Calculated properties

r²SCAN predicts that the (100) surface of Al₂MoO₆ (aluminum molybdenum oxide) (P4₂/mnm, #136) (t_film = 6.7 Å) has an E_vac − E_VBM of 7.38 eV.
HISS predicts that a neutral Pt-on-Ge antisite in NbPtGe (niobium platinum germanide) (P6̄m2, #187) (36-site supercell) has a DOS near EF (about ±0.4 eV) of 0.420 states/eV per atom.
DFT-LDA predicts that an I atom occupying a Se lattice site in CdZn₅SeTe₅ (P3m1, #156) (1-in-4 replacement) (remark: doubtful: it includes the strain energy of another functional's geometry) has a substitutional energy of 1.15 eV.
DFT-LDA predicts that TiNiGe half-Heusler has a cell volume per atom of 14.3 Å³/atom.
GGA-PBEsol gives a neutral vacancy on the Nb sublattice (site 1 of 2) in Hf₂Nb₂TiC₅ (hafnium niobium titanium carbide) (R3m, #160) (40-site supercell) a DOS near EF (about ±0.4 eV) of 0.299 states/eV per atom.
GGA-PBEsol predicts that Zn₂PbGeAs₄ (C2, #5) has a cell volume per atom of 24.3 Å³/atom.
r²SCAN gives Zr₃Ti₃CoSe₂ (zirconium titanium cobalt selenide) (P6̄2m, #189) a bulk modulus K of 140 GPa.
r2SCAN+SOC predicts that the (100) surface of YTi₂Ir₂ intermetallic (I4/mmm, #139) (t_film = 8.4 Å) has a work function Φ of 3.79 eV.
HSE predicts that a Sn atom occupying an In lattice site in InAlBP₃ (Pmn2₁, #31) (1-in-4 replacement) has a calculated width of the largest electronic gap close to EF of 0.593 eV and a calculated energy gap between occupied and unoccupied states of 0.000 eV.
HSE gives CsCuAs (cesium copper arsenide) (P1̄, #2) a calculated energy gap of 0.00 eV.
HSE12 predicts that a Fe atom occupying an Al lattice site in gamma-titanium aluminide (P4/mmm, #123) (Fe doping level: 6.25%) (remark: doubtful: the cells may be in different spin or electronic states, so their differences needn't come from the stated change) has a DOS near EF (about ±0.4 eV) of 0.495 states/eV per atom.
SevenNet-l3i5 (machine-learned potential) predicts that the (100) surface of BaZnO₂ (barium zincate) (Pna2₁, #33) (t_film = 9.5 Å) has a specific surface energy of 0.33 J/m^2.
r²SCAN predicts that Pd substituting for Pt in Hf2V3Pt (R-3m) (1 in 4) has a substitutional energy of 1.46 eV.
GGA-PBEsol gives a Cd atom occupying a Pb lattice site (8-fold site) in Th₅Pb₄ intermetallic (P6₃/mcm, #193) (1-in-16 replacement) a DOS near EF (about ±0.4 eV) of 0.906 states/eV per atom.
r²SCAN predicts that the (001) surface of Li₂O (lithium oxide) (P4₂/mnm, #136) (t_film = 4.6 Å) has an E_vac − E_VBM of 4.83 eV.
r²SCAN gives MgSc2Zn (P4/mmm) a DOS near EF (about ±0.4 eV) of 0.847 states/eV per atom.